DFT results

- the reaction HI* → H* + I* on Mo(110) precovered with 2.3 acac per nm², 1.75 nm² cell, acac: acetylacetonate: rev-vdW-DF2 (remark: this method missed its lab check on clean surfaces' barriers; the layer rearranges into a higher form than its reference, and a lower one may exist; the layer has a lower arrangement that the search missed; the saddle is mainly another motion than the bond's breaking) reverse activation energy relative to the separately adsorbed products 3.08 eV
- substitutional As on the Ga site near the As-terminated In0.5Ga0.5As(001) surface covered with Al2O3, 5.5 Å into the In0.5Ga0.5As from interface 1, the upper As-terminated (001) face of In0.5Ga0.5As against Al2O3: HISS (remark: one site in one model; the same calculation in HSE06 missed its lab check) ε(+2/+1) − E_VBM, In0.5Ga0.5As 0.23 eV, ε(+1/0) − E_VBM, In0.5Ga0.5As 0.46 eV
- H⁺-coupled one-electron reduction of aqueous [TiF5(OH)]²⁻ to [TiF5(H2O)]²⁻: ωB97M-V/SMD//B3LYP-D4 with no outer waters (remark: this method missed its lab check; the method's mean absolute error on like measurements is 0.49 V) standard electrode potential relative to the standard hydrogen electrode (SHE) -0.48 V
- the reaction AlClI2* → AlClI* + I* on Al/Cu-terminated θ-CuAl2(101): rev-vdW-DF2 (remark: this method puts whole depositions too far uphill) reaction energy with each species adsorbed separately -0.10 eV
- methylcyclopentadienyl (MeCp) adlayer on the (100) face of iridium, 1.19 nm² cell: RPBE//rev-vdW-DF2 (remark: not checked against measurements; a forced packing, past saturation) integral formation energy per adsorbate at 4.2 nm⁻², CH4(g)/H2(g) references 7.41 eV
- non-crystalline In-Ga oxide of metal composition In:Ga = 2:1, O atom (bonded to 1 In and 2 Ga at 1.83 to 2.17 Å), defect-free, quenched sample 8: HSE06 on r2SCAN geometries (remark: such values missed their lab check; a learned potential made the glass) NQCC C_Q for ¹⁷O 6.45 MHz
- Si3 W5 [I4/mcm], W5Si3-type structure, in tension along [110], other stresses relaxed: DFT (r2SCAN) deformation energy ΔE at 1% strain in tension 1.8 meV/atom, deformation energy ΔE at 2.5% strain in tension 10.9 meV/atom, deformation energy ΔE at 5% strain in tension 40.2 meV/atom, deformation energy ΔE at 7.5% strain in tension 82.6 meV/atom, deformation energy ΔE at 10% strain in tension 133.9 meV/atom
- the reaction AlCl2F* → AlCl2* + F* on Al-terminated NiAl(100): optB88-vdW//rev-vdW-DF2 (remark: the same calculation in rev-vdW-DF2 missed its lab check) activation barrier relative to the adsorbed reactant 0.48 eV, transition-state energy relative to the gas-phase reactant -2.34 eV
- GaSb (F-43m) with 6.25% of the Ga atoms replaced by Ge (1.1×10²¹ cm⁻³), periodic array of neutral dopants, at the undoped r2SCAN+rVV10 lattice, no spin-orbit coupling: LAK on r2SCAN geometries (remark: not checked against measurements) Fermi-surface spectral weight of the unfolded band 54 %, Ge character of the band at the Fermi surface 14 %, projected weight of the undoped band on the atom to be replaced, at the Fermi surface 2.9 %
- amorphous In-Ga-Zn oxide (In:Ga:Zn = 3:1:2), Zn atom (bonded to 4 O; to 5 O without the defect; 2.60 Å from the defect) at an O vacancy holding two H (charge 0; as two H on metals; the missing O was bonded to 4 In; nearest metals In at 2.1 Å, In at 2.2 Å, In at 2.5 Å, In at 2.5 Å and Ga at 3.6 Å): DFT (r2SCAN) (remark: such values missed their lab check; a learned potential made the glass) ⁶⁷Zn NMR quadrupolar coupling parameter C_Q -24.9 MHz, electric field gradient asymmetry parameter 0.56
- clean α-Al2O3(0001) slab, Ta atom (bonded to 4 N, and to O of the surface) of intact adsorbed Ta(NtBu)(NEt2)3, coverage 0.73 per nm²: r2SCAN ΔSCF on r2SCAN+rVV10 geometries (remark: not checked against measurements; partly dissociated, with a bond stretched by over 18%; less sure for a transition metal in a compound) core-level Ta 4f7/2 binding-energy shift (relative to Ta bonded to 4 N in gaseous Ta(NtBu)(NEt2)3) 1.20 eV, initial-state part of the Ta 4f7/2 shift (relative to Ta bonded to 4 N in gaseous Ta(NtBu)(NEt2)3) 1.97 eV, final-state (screening) part of the Ta 4f7/2 shift (relative to Ta bonded to 4 N in gaseous Ta(NtBu)(NEt2)3) -0.77 eV
- wurtzite BeO [P63mc], interstitial N atom, charge -1: DFT (r2SCAN) 4th shortest N–Be interatomic distance 2.18 Å, N–Be stretching force constant for the 4th nearest Be atom 0.4 eV/Å²
- H interstitial in amorphous In-Ga-Mg-O (In:Ga:Mg = 1:1:1), 154-atom sample no. 1, Fermi level at the conduction band minimum, against ½H2: HSE06 (relaxed in HSE06) (remark: a learned potential made the glass; not checked against measurements; corrected for the glass's own relaxation) E_f at the most stable site (q = +1) -0.82 eV
- low quartz (SiO2), defect pair of As replacing Si and C replacing O, net spin 1 μB at charge 0 and 0 μB at charge -1: HISS (remark: it has rearranged away from the named sites) generalised configuration coordinate offset ΔQ between the 0 and -1 charge states 2.50 amu^½ Å, largest atom displacement on changing charge state, 0/-1 0.17 Å
- non-crystalline Ga-Zn oxide of metal composition Ga:Zn = 2:1, Zn atom (bonded to 4 O; 3.74 Å from the defect) at interstitial H (charge -1; as H on metal; nearest metals Ga at 1.6 Å, Ga at 2.5 Å, Ga at 2.9 Å, Ga at 3.0 Å and Ga at 3.2 Å): HSE06 on r2SCAN geometries (remark: such values missed their lab check; a learned potential made the glass; usually not the lowest form at this charge) ⁶⁷Zn NMR quadrupolar coupling parameter C_Q 28.8 MHz
- Cu2O(s) [Pn-3m], etch reaction 1/2 Cu2O(s) + HCl(g) + 2 pyridine(g) → CuCl(py)2(g) + 0.5 H2O(g) (py = pyridine): rev-vdW-DF2//r2SCAN+rVV10 (remark: only r2SCAN+rVV10 has a lab check's verdict) overall ΔE per removed atom -0.85 eV